formula  system  functional  remark  net s spin on the atom (in its PAW sphere) [electrons]  net p spin on the atom (in its PAW sphere) [electrons]  net d spin on the atom (in its PAW sphere) [electrons]
underdense amorphous InGaZnO₄ of density 5.24 g/cm³  Ga atom (neighbours O at 1.78 and 1.91 Å; H at 1.71 Å; nearest metal Ga at 2.96 Å; 1.69 Å from the defect) with the most spin in its sphere at an O vacancy holding one H (charge 0; as H on metal; the missing O was bonded to 2 Ga and 1 Zn; nearest metals Ga at 1.7 Å, Ga at 1.8 Å, Zn at 3.1 Å, Zn at 3.4 Å and In at 3.8 Å)  DFT-r2SCAN  a learned potential made the glass; this form is never the stable one in HSE06  0.099  0.111  0.007